Nb2MoCr [Imma] | r2SCAN | abs(C$_{Q}$) for Cr 1.30 MHz | Cr NQR frequency ν$_{NQR}$ (highest line) 0.651 MHz